First-principles data

- the aqueous cleavage of the Si-N bond of SiH2(NH2)-NHSiH3 (a cluster model of hydrogen-rich nitride or polysilazane) by HF with H3O⁺, 3 further explicit waters, etchant at 1 mol/L, its parts already together, associative path: ωB97M-V/SMD//B3LYP-D4 (remark: this method missed its lab check; probably overstates the barrier, as another protonated group would leave first; ωB97M-V's Si-N barriers are far below those from measured etch rates) gas-phase electronic energy term in the Gibbs free energy barrier ΔG‡ at 25 °C 25.0 kJ mol⁻¹, contribution of implicit solvation to the free energy of activation at 25 °C 9.8 kJ mol⁻¹, zero-point energy contribution to the Gibbs free energy of activation at 25 °C -9.5 kJ mol⁻¹, finite-temperature enthalpy correction to the Gibbs free energy barrier (without ZPVE) at 25 °C 2.1 kJ mol⁻¹, −TΔ‡S (25 °C) -6.6 kJ mol⁻¹
- the gas-phase ion-pair formation e⁻ + GeOF → GeO⁺ + F⁻ + e⁻: B2GP-PLYP-D3(BJ)//ωB97X-D3(BJ) (remark: not checked against measurements) thermodynamic threshold (T = 0 K) 9.93 eV
- InGaZnO4 in the amorphous state, Ga atom (neighbours O at 1.82, 1.87 and 1.91 Å; H at 1.57 Å; nearest metal In at 2.91 Å; 1.57 Å from the defect) at interstitial H (charge -1; as H on metal; nearest metals Ga at 1.6 Å, In at 2.1 Å, In at 2.7 Å, Zn at 3.3 Å and In at 3.4 Å): LAK ΔSCF on r2SCAN geometries (remark: not checked against measurements; a learned potential made the glass; usually not the lowest form at this charge; without the cell's charged background, about 0.2 eV higher per unit of positive charge) ΔBE(Ga 2p) relative to the Ga mean in the defect-free film -0.40 eV
- the gas-phase ion-pair formation e⁻ + FeH(CO) → Fe(CO)⁺ + H⁻ + e⁻: CCSD(T)//ωB97X-D3(BJ) (remark: not checked against measurements) thermodynamic threshold (T = 0 K) 9.20 eV
- β-Si3N4(0001) with 6.0 NH2 and 6.0 NH per nm², Hf atom (in Cl3Hf; bonded to 3 Cl, and to 4 N of the surface) of the adsorbed product of the step N-H* + HfCl4 → N-HfCl3* + HCl, coverage 0.67 per nm²: HSE06 ΔSCF on r2SCAN+rVV10 geometries (remark: its lab check passed, but had no case like this; its calibration, in a metal, may not carry over; the product may have lower forms; less sure, as electrons probably drifted into a level that the hole pulls down; less sure for a transition metal in a compound) Hf 4f7/2 binding energy (referenced to the vacuum level of the adsorbate-free surface, calibrated to one measured line) 20.37 eV
- a-InZnO (In:Zn = 1:2), O atom (bonded to 4 Zn; 3.59 Å from the defect) at an O vacancy holding one H (charge -1; as H on metal; the missing O was bonded to 1 In and 3 Zn; nearest metals In at 1.9 Å, Zn at 1.9 Å, Zn at 2.3 Å, Zn at 2.4 Å and Zn at 3.6 Å): r²SCAN (remark: such values missed their lab check; a learned potential made the glass; it may ionize in a larger cell; metals trap two of the electrons, and in HSE06 such forms are almost never as stable as charge +1) ¹⁷O quadrupolar coupling constant C_Q 2.20 MHz, EFG asymmetry parameter η 0.37
- non-crystalline Al2O3 with 7.2 surface OH groups per square nanometer, reaction [C5H7O2]* + Mo(NtBu)2(NMe2)2 → NMe2* + [C5H7O2]Mo(NtBu)2(NMe2) (Mo(NtBu)2(NMe2)2 = bis(tert-butylimido)bis(dimethylamido)molybdenum) at a full inhibitor layer of acetylacetone (enol) (bound by Hacac + OH* → C5H7O2* + H2O; 3.6 per nm²), 1.11 nm² cell: r2SCAN+rVV10 (remark: not checked against measurements; a lower path may exist; crowded by its periodic images; from a constrained structure, not a true saddle; one patch of a glass that a learned potential made; the slab has a lower form) ΔE‡ (from the adsorbed state) 6.13 eV
- the gas-phase dissociative electron attachment e⁻ + ZrCp2Me2 → ZrCp2Me + CH3⁻: PBE0-D3(BJ)//ωB97X-D3(BJ) (remark: not checked against measurements) thermodynamic threshold (T = 0 K) 2.60 eV
- non-crystalline HfO2 carrying 6.7 OH per nm² of surface, C atom (bonded to 2 H and 2 C; one of 2 alike) of intact adsorbed butanal, coverage 0.84 per nm²: PBEsol ΔSCF on r2SCAN+rVV10 geometries (remark: not checked against measurements; one small patch, and a learned potential made the glass; a bond of the surface opens) core-level C 1s binding-energy shift (relative to C bonded to 2 H and 2 C in gaseous butanal, 1.52 and 1.52 Å from its heavy neighbours) -1.50 eV
- 3C polytype of SiC (F-43m) with bismuth substituting for 3.7% of the silicon at a dopant density of 1.8×10²¹ cm⁻³, periodic array of neutral dopants, at the undoped r2SCAN lattice, no spin-orbit coupling: r²SCAN (remark: the same calculation in HSE06 missed its lab check) εF − εv 2.414 eV, m*e,opt 0.395 mₑ, bare plasma frequency ωp 2.50 eV
- ZrSi2 [#63], slip on (001) with slip vector [100], between atomic planes 1.83 Å apart, axes c < a < b: r²SCAN (remark: not checked against measurements) unstable stacking-fault energy, relaxed only along the normal 1941 mJ/m², fraction of the full slip at which the generalized stacking fault energy peaks, relaxed only along the normal 0.5, peak restoring shear stress from the GSFE curve, normal-only relaxation 21.96 GPa
- Si(OH)3-OTi(OH)3(aq), before any attack on the bond shown by the dash: ωB97M-V/SMD//B3LYP-D4 Wiberg index of the scissile Si–O bond to the leaving group 0.74, central Si atomic charge (IAO) 1.95 e, intrinsic atomic orbital (IAO) charge of the departing oxygen -0.91 e, HOMO eigenvalue -11.263 eV, E(LUMO) (may correspond to a diffuse state) 0.496 eV
- decomposition step of surface-bound cyclic CCHCHCHCH to cyclic CCCHCHCH plus adsorbed H on Al/Rh-terminated RhAl(110): RPBE//rev-vdW-DF2 (remark: not checked against measurements) ΔE_rxn (species adsorbed separately) -0.25 eV
- BuSH adsorbed on hydroxylated anatase TiO2(001), with 4.7 terminal OH per nm², coverage 0.78 per nm², intact: rev-vdW-DF2//r2SCAN+rVV10 (remark: not checked against measurements; the real surface's reconstruction is left out) binding energy to the surface (negative if bound) -0.72 eV
- clean (001) surface of C54-TiSi2, full inhibitor layer of aniline (bound by aniline → C6H6N* + H*), 1.57 nm² cell, 4.5 molecules per nm²: RPBE//r2SCAN+rVV10 (remark: r2SCAN+rVV10 missed its lab check on layers' densities and losses; the full layer is bonded otherwise than a lone molecule; the slab has a lower form) mean reaction energy per molecule 0.02 eV, reaction energy of re-inserting the least stable molecule into the layer 1.05 eV
- TaCl_ads → Ta_ads + Cl_ads on TaSi2(10-12), Si-terminated: harmonic transition-state theory on optB88-vdW//rev-vdW-DF2 (remark: the same calculation in rev-vdW-DF2 missed its lab check on barriers) lg(k_fwd/s⁻¹) at 200 °C -5.0, lg(k_fwd/s⁻¹) at 300 °C -2.0, lg(k_fwd/s⁻¹) at 400 °C 0.1, log10(k_rev/s⁻¹) at 300 °C, per site at unit coverages 10.0
- TiCl4 on Cl-terminated Si0.5Ge0.5(100)-(2×1), with one Cl per dimer atom, coverage 0.82 per nm², intact: rev-vdW-DF2//r2SCAN+rVV10 (remark: not checked against measurements; one random arrangement of the alloy) binding energy to the surface (negative if bound) -0.27 eV
- one Cd atom on free-standing graphene with a trivacancy, where it lands: r2SCAN+rVV10 q_Bader(Cd) 0.91 e, Hirshfeld magnetic moment of Cd 0.00 μ_B, total spin magnetic moment 0 μ_B, shortest Cd–C interatomic distance 2.12 angstrom
- bare ruthenium(0001), reaction HfCl4 → HfCl3* + Cl* at a full inhibitor layer of 2,2,6,6-tetramethyl-3,5-heptanedione (enol) (bound by Hthd → C11H19O2* + ½ H2; 1.9 per nm²), 1.57 nm² cell: rev-vdW-DF2//r2SCAN+rVV10 (remark: not checked against measurements; other bonds change too; the inhibitors move aside, over an unknown barrier) final-state energy with products adsorbed, relative to reactants at infinite separation -2.78 eV
- gas-phase reaction ZrCpF3 → ZrCpF2 + F: PBE0-D3(BJ) (remark: not checked against measurements) bond-breaking enthalpy at 298 K 610.4 kJ mol⁻¹, reaction entropy at 298 K and 1 bar 161 J/(mol K)
- Laves phase CsBi2, r2SCAN structure: r2SCAN + Boltzmann transport with a constant relaxation time (remark: this method missed its lab check on Hall coefficients for a constant mean free path; without dispersion, so weakly bound layers or chains may lie too far apart) low-field Hall coefficient R0 at T = 295 K -0.709 ×10⁻¹⁰ m³/C
- Sr3Ti2O7 in the Ruddlesden-Popper structure with 1 substitutional Ca on the Sr sublattice per 2-formula-unit cell, stress-free, space group P1, the ideal Ruddlesden-Popper cell's axes a ≤ b, single domain at 0 K and fixed strain: LDA (remark: the same calculation in r2SCAN+rVV10 missed its lab check; the cell is polar, so this may be a frozen ferroelectric's response) a-axis relative permittivity between −1 and +1 MV/cm 100, polarization change ΔP along a under 1 MV/cm applied in the dielectrically stiffer sense 8.34 μC/cm2, ESD at 1 MV/cm along a (stiffer bias polarity) 3.87 J/cm³, field-induced polarization along a at 1 MV/cm (softer sense) 9.28 μC/cm2, energy stored per unit volume at 1 MV/cm along a, in the more easily polarised sense 4.43 J/cm³
- diamond-cubic Ge [Fd-3m], Nb on Ge's site, net spin 1 μB at charge 0 and 2 μB at charge -1: r2SCAN + one-dimensional multiphonon theory with HSE06 coupling (remark: one charge would lose its carrier to a band; other routes probably dominate; such values missed their lab check badly, and real capture can be far faster) direct non-radiative multiphonon capture cross-section for holes at 300 K, defect initially in charge state -1 3.5e-20 cm²
- hydrolytic cleavage of the gallium–arsenic bond of the GaAs model compound GaCl2(H2O)-AsH2 by H2O in an aqueous medium, 3 further explicit waters, in pure water, hydrolysis: ωB97M-V/C-PCM//B3LYP-D4 (remark: this method missed its lab check; the change with temperature is unreliable; the metal has fewer neighbors than in many solids, so may react far more easily than its film; the metal may hold too few waters; ωB97M-V's barriers on metals are below measured ones) per-bond log10 TST rate (rate in s⁻¹) in water alone at T = 80 °C 1.0, per-bond log10 TST rate (rate in s⁻¹) in water alone at T = 160 °C 1.5